[r2SCAN] rutile tin dioxide (P42/mnm, no. 136), Ca_i diffusion, path: the lowest for long-range travel along one line, charge +2 (remark: not checked against measurements): migration energy Em at ΔV/V0 = -1.5% (hydrostatic) = 0.200 eV, migration energy Em at ΔV/V0 = +1.5% (hydrostatic) = 0.197 eV, diffusion barrier at -2% equibiaxial strain in the (001) plane = 0.270 eV, diffusion barrier at +2% equibiaxial strain in the (001) plane = 0.132 eV, migration energy at -1% strain under uniaxial stress along [100], most favorable orientation = 0.255 eV, migration energy at +1% strain under uniaxial stress along [100], most favorable orientation = 0.242 eV
[r2SCAN] anatase (titanium dioxide), Pt_i diffusion, path: the lowest for long-range travel, charge +2 (remark: not checked against measurements): migration energy Em at ΔV/V0 = -1.5% (hydrostatic) = 1.778 eV, migration energy Em at ΔV/V0 = +1.5% (hydrostatic) = 1.626 eV, diffusion barrier at -2% equibiaxial strain in the (001) plane = 1.666 eV, diffusion barrier at +2% equibiaxial strain in the (001) plane = 1.656 eV, migration energy at -1% strain under uniaxial stress along [100], most favorable orientation = 1.630 eV, migration energy at +1% strain under uniaxial stress along [100], most favorable orientation = 1.632 eV
[r2SCAN] cubic boron nitride, Sb_i diffusion, path: the lowest for long-range travel, charge +3 (remark: depends on the cell's size; a rival form or path lies close; not checked against measurements): migration energy Em at ΔV/V0 = -1.5% (hydrostatic) = 6.462 eV, migration energy Em at ΔV/V0 = +1.5% (hydrostatic) = 5.986 eV, minimum hopping barrier among orientations at ε_biaxial = -2% in the (001) plane = 5.878 eV, minimum hopping barrier among orientations at ε_biaxial = +2% in the (001) plane = 4.988 eV, migration energy at -1% strain under uniaxial stress along [110], most favorable orientation = 6.170 eV, migration energy at +1% strain under uniaxial stress along [110], most favorable orientation = 5.813 eV
[r2SCAN] carbon (Fd-3m, no. 227), vacancy-mediated N diffusion on the C sublattice, path: the lowest for long-range travel, charge -1 (remark: a change of spin could lower the barrier; a rival form or path lies close; this method missed its lab check): migration energy Em at ΔV/V0 = -1.5% (hydrostatic) = 6.679 eV, migration energy Em at ΔV/V0 = +1.5% (hydrostatic) = 6.637 eV, minimum hopping barrier among orientations at ε_biaxial = -2% in the (001) plane = 6.537 eV, minimum hopping barrier among orientations at ε_biaxial = +2% in the (001) plane = 6.280 eV, migration energy at -1% strain under uniaxial stress along [110], most favorable orientation = 6.538 eV, migration energy at +1% strain under uniaxial stress along [110], most favorable orientation = 6.349 eV
[r2SCAN] zinc-blende AlAs (F-43m), B migration by the interstitial mechanism, path: the lowest for long-range travel, charge -1 (remark: a rival form or path lies close; not checked against measurements): migration energy Em at ΔV/V0 = -1.5% (hydrostatic) = 0.388 eV, migration energy Em at ΔV/V0 = +1.5% (hydrostatic) = 0.481 eV, minimum hopping barrier among orientations at ε_biaxial = -2% in the (001) plane = 0.334 eV, minimum hopping barrier among orientations at ε_biaxial = +2% in the (001) plane = 0.458 eV, migration energy at -1% strain under uniaxial stress along [110], most favorable orientation = 0.376 eV, migration energy at +1% strain under uniaxial stress along [110], most favorable orientation = 0.345 eV
[r2SCAN] rutile germanium dioxide (P42/mnm, no. 136), W_i diffusion, path: the lowest for long-range travel along one line, charge +3 (remark: a rival form or path lies close; the supercell may bias an open shell's anisotropy; not checked against measurements): migration energy Em at ΔV/V0 = -1.5% (hydrostatic) = 2.390 eV, migration energy Em at ΔV/V0 = +1.5% (hydrostatic) = 2.500 eV, diffusion barrier at -2% equibiaxial strain in the (001) plane = 2.651 eV, diffusion barrier at +2% equibiaxial strain in the (001) plane = 2.127 eV, migration energy at -1% strain under uniaxial stress along [100], most favorable orientation = 2.475 eV, migration energy at +1% strain under uniaxial stress along [100], most favorable orientation = 2.411 eV
[r2SCAN] Si2N2O (Cmc21), Au migration by the interstitial mechanism, path: the lowest for long-range travel along one line, charge -1 (remark: a rival form or path lies close; not checked against measurements): migration energy Em at ΔV/V0 = -1.5% (hydrostatic) = 0.623 eV, migration energy Em at ΔV/V0 = +1.5% (hydrostatic) = 0.556 eV, diffusion barrier at +2% equibiaxial strain in the (001) plane = 0.466 eV, diffusion barrier under uniaxial [100] loading, strain -1% = 0.611 eV, diffusion barrier under uniaxial [100] loading, strain +1% = 0.565 eV
[r2SCAN] calcium fluoride (Fm-3m, no. 225), vacancy-mediated Cd diffusion on the Ca sublattice, path: the lowest for long-range travel, charge -2 (remark: a rival form or path lies close; not checked against measurements): migration energy Em at ΔV/V0 = -1.5% (hydrostatic) = 2.241 eV, migration energy Em at ΔV/V0 = +1.5% (hydrostatic) = 2.065 eV, minimum hopping barrier among orientations at ε_biaxial = -2% in the (001) plane = 2.098 eV, minimum hopping barrier among orientations at ε_biaxial = +2% in the (001) plane = 1.833 eV, migration energy at -1% strain under uniaxial stress along [110], most favorable orientation = 2.086 eV, migration energy at +1% strain under uniaxial stress along [110], most favorable orientation = 2.094 eV
[r2SCAN] theta-alumina, vacancy-mediated N diffusion on the O sublattice, path: the lowest for long-range travel along one line, charge -1 (remark: a rival form or path lies close; not checked against measurements): migration energy Em at ΔV/V0 = -1.5% (hydrostatic) = 4.528 eV, migration energy Em at ΔV/V0 = +1.5% (hydrostatic) = 4.445 eV, diffusion barrier at -2% equibiaxial strain in the (001) plane = 4.483 eV, diffusion barrier at +2% equibiaxial strain in the (001) plane = 4.347 eV, diffusion barrier under uniaxial [100] loading, strain -1% = 4.428 eV, diffusion barrier under uniaxial [100] loading, strain +1% = 4.545 eV